Computed values

When a surface W atom (bonded to 10 W, and to Cl of the adsorbate; level with the adsorbate-free surface's top heavy atom; one of 3 alike) beside reacted TaCl5 (split into Cl4Ta (on W) and Cl (on W)) on clean W(110) (coverage 0.88 per nm²) is calculated with r2SCAN on r2SCAN+rVV10 geometries (remark: other products may be lower), the ground-state partial charge on W from Bader analysis is 0.13 e, the q<sub>Bader</sub>(W) with the core hole (hole charge included) is -0.43 e and the difference between the highest and lowest initial-state W 4f7/2 shifts of like atoms is 0.09 eV.